ThPtSn (F-43m), elements: metals / r²SCAN (remark: another defect is cheaper) / lowest energy change on exchanging the positions of two dissimilar atoms: 4.12 eV